Q: What does rVV10 give for barium gold arsenide (BaAu4As2) [C2/m, No. 12] (remark: doubtful: it includes the strain energy of another functional's geometry)?
A: The formation energy is -0.3 eV per atom.

Task: estimate the GGA-PBEsol result for intermetallic HfZrSn [P4/nmm, No. 129].
Answer: formation energy -0.5 eV per atom

Q: What does GGA-PBEsol give for Nb2VC2 [P4/mbm]?
A: The formation energy is -0.4 eV per atom.

Task: estimate the GGA-PBEsol result for intermetallic NiAg2Ir4 [Cm, No. 8].
Answer: formation energy 0.4 eV per atom

Task: estimate the MACE-MPA-0 (machine-learned potential) result for intermetallic LaAg2Sn [P63/mmc, No. 194].
Answer: formation energy -0.5 eV per atom

Q: What does vdW-DF3-opt1 give for intermetallic Sc3Ga [Pm-3m, No. 221] (remark: doubtful: it includes the strain energy of another functional's geometry)?
A: The formation energy is -0.3 eV per atom.

Q: What does r2SCAN meta-GGA give for Hf4PdPtNi2Si4 [Pm]?
A: The formation energy is -0.9 eV per atom.

Q: What does DFT-LDA give for intermetallic Ru3RhPt2 [P3m1, No. 156] (remark: doubtful: it includes the strain energy of another functional's geometry)?
A: The formation energy is 0.0 eV per atom.

Q: What does SOGGA11 give for ordered Hg0.5Zn0.5S0.75Se0.25 [Cm, No. 8]?
A: The formation energy is -0.4 eV per atom.

Q: What does r2SCAN+rVV10 give for intermetallic V2Al3 [P4132, No. 213]?
A: The formation energy is -0.2 eV per atom.

Task: estimate the r2SCAN meta-GGA result for Cu2S2Se2SiZn [C2, No. 5].
Answer: formation energy -0.6 eV per atom

Task: estimate the GGA-PBEsol result for C4CaCdN4S4 [C2, No. 5].
Answer: formation energy -0.1 eV per atom